First-principles data

crystal; symmetry; case; theory; remark; result; experiment
α-quartz SiO2; -; under uniaxial strain of +1% in the [1-100] direction; CHGNet 0.3.0+D3(BJ) (machine-learned potential); -; min. optical phonon freq. at Γ (imag. as negative) 124.8 cm⁻¹; -
Ga2PAs; P3m1; (0001) in-plane biaxial strain of +1.6%; DFT-PBEsol; -; min. optical phonon freq. at Γ (imag. as negative) 64.65 cm⁻¹; -
Zn2SSe; P-4m2; under uniaxial strain of +2.4% in the [001] direction; DFT-PBE; -; "min. optical phonon freq. at Γ (imag. as negative) 67.48 cm⁻¹; mean electronic dielectric constant ε_∞ 6.643; static refractive index n(0) averaged over directions 2.577"; -
HgZnSeTe; P3m1; (11-20) in-plane biaxial strain of +3%; PET-OMat-S (machine-learned potential); -; min. optical phonon freq. at Γ (imag. as negative) 30.22 cm⁻¹; -
Ga2Si2O7; Fd-3m; at 6 GPa; DFT-PBEsol; -; "min. optical phonon freq. at Γ (imag. as negative) -96.31 cm⁻¹; mean electronic dielectric constant ε_∞ 4.273; static refractive index n(0) averaged over directions 2.067; extraordinary minus ordinary refractive index 0.000"; -
ZrSi2CGe2; Imm2; -; DFT-PBE; -; min. optical phonon freq. at Γ (imag. as negative) 43.59 cm⁻¹; -
RuSi2; Fm-3m; on the lattice of NiSi2; DFT-PBE; -; min. optical phonon freq. at Γ (imag. as negative) 340.2 cm⁻¹; -
TiTaCo2Si2; P21/m; -; PET-OMat-S (machine-learned potential); -; min. optical phonon freq. at Γ (imag. as negative) 105.9 cm⁻¹; -
nickeline (NiAs); -; under biaxial strain of +2% in the (10-10) plane, other dimensions fixed; DFT-PBE; -; min. optical phonon freq. at Γ (imag. as negative) 110.9 cm⁻¹; -
InF3; Pm-3m; -3% biaxial strain in the (110) plane, other dimensions held; MACE-MPA-0+D3(BJ) (machine-learned potential); -; min. optical phonon freq. at Γ (imag. as negative) 62.39 cm⁻¹; -
Al2O3; R-3; uniaxial ε_[0001] = +2%, ε_⊥ = 0; PBE+D3(BJ); -; "min. optical phonon freq. at Γ (imag. as negative) 264.4 cm⁻¹; mean electronic dielectric constant ε_∞ 3.151; static refractive index n(0) averaged over directions 1.775; extraordinary minus ordinary refractive index -0.034"; "unstrained Al2O3 (corundum, R-3c): refractive index = 1.76 (average value), size of the birefringence = 0.008 (ruby and sapphire varieties); unstrained Al2O3 (phase not stated): electronic permittivity = 3.1 (from n squared)"
GaBP2; P3m1; -; PET-MAD-S 1.6 (machine-learned potential); -; min. optical phonon freq. at Γ (imag. as negative) 135.6 cm⁻¹; -
SnSi5; I-4m2; -; DFT (LDA); -; min. optical phonon freq. at Γ (imag. as negative) 88.87 cm⁻¹; -
HfTi2WO8; Imm2; -; MACE-MPA-0 (machine-learned potential); -; min. optical phonon freq. at Γ (imag. as negative) 50.92 cm⁻¹; -
CuAu-ordered InGaSb2; P-4m2; +2.4% uniaxial strain along [100], other dimensions held; DFT-PBEsol; -; min. optical phonon freq. at Γ (imag. as negative) 43.89 cm⁻¹; -
Cd4SSe2Te; Pmm2; -; Stillinger-Weber (force field); -; min. optical phonon freq. at Γ (imag. as negative) 60.38 cm⁻¹; -
SiGe; P3m1; under an applied pressure of 1 GPa; DFT-PBEsol; -; min. optical phonon freq. at Γ (imag. as negative) 53.02 cm⁻¹; -
SrSc2ZrO6; P4/mmm; -; rigid-ion Morse (force field); -; min. optical phonon freq. at Γ (imag. as negative) -219.4 cm⁻¹; -
CaSi2; P-3m1; fixed BaSi2 cell; DFT (r2SCAN); doubtful: differences from other cells or methods may come from unequal k-meshes, smearings or other settings; min. optical phonon freq. at Γ (imag. as negative) 116.8 cm⁻¹; -
GeO2; Pa-3; -; rigid-ion Morse (force field); -; min. optical phonon freq. at Γ (imag. as negative) 175.9 cm⁻¹; -
Rh3Si2; P-3m1; under biaxial strain of +2% in the (0001) plane, other dimensions fixed; DFT-PBEsol; -; min. optical phonon freq. at Γ (imag. as negative) 159.9 cm⁻¹; -
wurtzite CdTe; P63mc; +1.5% uniaxial strain along [1-100], other dimensions held; Stillinger-Weber (force field); -; min. optical phonon freq. at Γ (imag. as negative) 47.30 cm⁻¹; -
In2AsSb; P3m1; under an applied pressure of 1.5 GPa; PET-OMAD-S (machine-learned potential); -; min. optical phonon freq. at Γ (imag. as negative) 32.12 cm⁻¹; -
LiBiZr2O6; P4/mmm; -; SevenNet-0+D3(BJ) (machine-learned potential); -; min. optical phonon freq. at Γ (imag. as negative) -247.6 cm⁻¹; -